{"formula": "SrCaCo4N4", "sg": "I422", "xc": "WC", "E_form [eV/atom]": -0.57}
{"formula": "PbBiSbO6", "sg": "P312", "xc": "r2SCAN-L", "E_form [eV/atom]": -1.28}
{"formula": "Sc2GeS", "sg": "R-3m", "xc": "PET-OMat-S (machine-learned potential)", "E_form [eV/atom]": -1.34}
{"formula": "MgZn3S2Te2", "sg": "Pm", "xc": "r²SCAN", "E_form [eV/atom]": -0.82}
{"formula": "IrRhP4", "sg": "Pc", "xc": "HSE", "E_form [eV/atom]": -0.89}
{"formula": "Cu2SnS3", "sg": "Cmc21", "xc": "PET-MAD-S 1.6 (machine-learned potential)", "E_form [eV/atom]": -0.44, "observed": "Cu2SnS3 (phase not stated): formation enthalpy -263.79 kJ/mol (298 K, from measured reaction enthalpy plus reference data)"}
{"formula": "WCo2Ni", "sg": "I4/mmm", "xc": "TM", "remark": "doubtful: it includes the strain energy of another functional's geometry", "E_form [eV/atom]": -0.02}
{"formula": "YInGaN3", "sg": "P21", "xc": "HSE", "E_form [eV/atom]": -0.67}
{"formula": "RbK5P2", "sg": "P3m1", "xc": "r²SCAN", "E_form [eV/atom]": -0.34}
{"formula": "CaPt3P", "sg": "I4mm", "xc": "r²SCAN", "E_form [eV/atom]": -0.95}
{"formula": "CsKLi2Cd2O4", "sg": "Cm", "xc": "SevenNet-l3i5 (machine-learned potential)", "E_form [eV/atom]": -1.33}
{"formula": "Rb4SeTe", "sg": "R-3m", "xc": "HSE", "E_form [eV/atom]": -1.13}